| crystal | functional | remark | result |
|---|---|---|---|
| c-C(CCH)CHCHCHCH/Mo(110) | optB88-vdW//rev-vdW-DF2 | the same calculation in rev-vdW-DF2 missed its lab check | formation energy (against CH4(g) and H2(g)) 5.31 eV |
| CH3C(CH3)CH3(ads) on Ru(10-11) | r2SCAN+rVV10//rev-vdW-DF2 | the same calculation in rev-vdW-DF2 missed its lab check | formation energy (against CH4(g) and H2(g)) 2.00 eV |
| SiC adsorbed on Rh(111) | optB88-vdW//rev-vdW-DF2 | the same calculation in rev-vdW-DF2 missed its lab check | formation energy (against CH4(g), SiH4(g) and H2(g)) 0.55 eV |